When B5SbAs4 (space group R3m) is calculated with r2SCAN meta-GGA, the mean atomic volume is 15 Å^3/atom.